Computed values

[optB88-vdW//r2SCAN+rVV10] O-covered TiN(111) (1 ML O in the sites the next N layer would occupy), 1/3 of the O carrying H, reaction Ru(C6H6)(chd) → Ru(C6H6)* + chd (Ru(C6H6)(chd) = (benzene)(1,3-cyclohexadiene)ruthenium), slab cell with a surface area of 0.93 nm² (remark: r2SCAN+rVV10 missed its lab check on barriers; crowded by its periodic images; its electronic state is in doubt): energy barrier with respect to the adsorbed state = 2.56 eV, apparent activation energy relative to the separated reactants = 1.51 eV
[ωB97M-V//r2SCAN+rVV10] amorphous HfO2 with 6.7 OH per nm², reaction O-H* + Hf(OiPr)4 → O-Hf(OiPr)3* + iPrOH (Hf(OiPr)4 = tetraisopropoxohafnium) at a full inhibitor layer of aniline (bound by aniline + OH* → C6H6N* + H2O; 4.2 per nm²), 1.19 nm² cell (remark: not checked against measurements; a surface atom is drawn up, over an unknown barrier; an unconfirmed saddle; crowded by its periodic images; one patch of a glass that a learned potential made): energy barrier with respect to the adsorbed state = 1.87 eV
[optB88-vdW//r2SCAN+rVV10] clean (111) facet of Cu, (cyclopentadienyl)tris(dimethylamido)hafnium adsorbed on a full inhibitor layer of (dimethylamino)dimethyl(octyl)silane (bound by SiMe2(nOct)(NMe2) → SiC12H28N* + ½ H2; 1.3 per nm²), slab cell with a surface area of 1.48 nm² (remark: not checked against measurements): molecular E_ads, negative for exothermic adsorption = -1.00 eV
[ωB97M-V//r2SCAN+rVV10] alpha-cristobalite SiO2(101) with 4.9 surface hydroxyls per nm² present as single silanols, reaction O-H* + Ru(PhEt)(Et-chd) → O-Ru(PhEt)(Et-chd·H)* (Ru(PhEt)(Et-chd) = (1-ethyl-1,4-cyclohexadiene)(ethylbenzene)ruthenium), slab cell with a surface area of 1.63 nm² (remark: not checked against measurements): ΔE_rxn (separated reactants → adsorbed products) = -0.63 eV